## AgCd2CCl (space group Pm), Ni substituting for Ag, 1 in 6
DFT (r2SCAN) results
lattice constant a: 4.298 Å
lattice constant b: 4.617 Å
lattice constant c: 4.610 Å
mean distance from the doped site to its 2 nearest neighbours: 1.909 Å
change in volume per atom: -1.308 %

## NbSnS2Se2 (space group Cm)
PBE+D3(BJ) results
lattice constant a: 13.18 Å
lattice constant b: 3.585 Å
lattice constant c: 6.585 Å
density: 5.339 g/cm³
mean distance to the nearest neighbour: 2.532 Å
β of the conventional cell: 119.9 °